First-principles data

| Crystal | Symmetry | Case | Method | Remark | Result |
|---|---|---|---|---|---|
| T′-lanthanum cuprate | I4/mmm, #139 | (100)-oriented surface, 7.9 Å film | optB88-vdW | doubtful | density of electronic states g(E) within roughly 0.2 eV on either side of the Fermi level 0.365 states/eV per atom |
| ordered MoTe0.5S0.5Se | - | 2D form | LDA | - | m_e* 0.48 m_e |
| Hf3TiN2 | Amm2 | - | GGA-PBEsol | - | density of electronic states g(E) within roughly 0.2 eV on either side of the Fermi level 0.439 states/eV per atom |
| cubic CoVSi | F-43m, #216 | tin incorporated on the silicon sublattice, 1 in 8 | PET-OMat-S (machine-learned potential) | - | substitution energy E_sub 1.66 eV |
| orthorhombic W3NbSe8 | Pmm2, #25 | molybdenum incorporated on the tungsten sublattice (site 3 of 3), 1 in 6 | PBE+D3(BJ) | - | substitution energy E_sub -0.38 eV |
| orthorhombic copper diselenide | Pnnm, #58 | neutral selenium-on-copper antisite, 24-atom cell, Se-rich | GGA-PBEsol | - | ΔE_f 1.13 eV |
| hexagonal TiSiC2 | P63mc, #186 | (11-20)-oriented surface, 8.1 Å film | GGA-PBE | doubtful: it includes the strain energy of another functional's geometry | E_surf 1.97 J/m2 |
| monoclinic ordered Ga0.5Al0.5As | C2, #5 | (100)-oriented surface, 14.2 Å film | PET-OMat-S (machine-learned potential) | - | E_surf 0.64 J/m2 |
| monoclinic ordered Mg0.25Cd0.75O | Cm, #8 | (010)-oriented surface, 7.1 Å film | r²SCAN | - | computed bandgap energy 1.45 eV |
| Sn4S7Se | Cm | sheet, 2 layers | SevenNet-l3i5+D3(BJ) (machine-learned potential) | - | energy of cleavage 0.33 J/m2 |
| trigonal Se | P3221 | Sb substituting for Se, 1 in 27 | GGA-PBEsol | doubtful: it includes the strain energy of another functional's geometry | substitution energy E_sub -0.34 eV |
| zinc-blende BP | F-43m | (110) surface, 16.1 Å film | GGA-PBE | - | E_vac − E_VBM 5.50 eV |
| cubic PtAlMo6 | Pm-3, #200 | neutral molybdenum-on-platinum antisite, 32-atom cell, from the pure elements | GGA-PBEsol | - | ΔE_f 1.11 eV |
| monoclinic Sn4Cu8Ag3Au | Cm, #8 | - | GGA-PBE | - | density of electronic states g(E) within roughly 0.4 eV on either side of the Fermi level 0.302 states/eV per atom |
| trigonal ordered Si0.25Ge0.75 | P3m1, #156 | (11-20)-oriented surface, 8.0 Å film, hydrogen-capped | GGA-PBE | - | film thickness t between the outermost non-hydrogen atom centers 6.006 Å; smallest separation between two non-hydrogen atoms 2.414 Å |
| HfZrSe4 | P-3m1 | neutral Cu interstitial, 24-atom cell, from the pure elements | SCAN | doubtful: it includes the strain energy of another functional's geometry | ΔE_f 0.62 eV |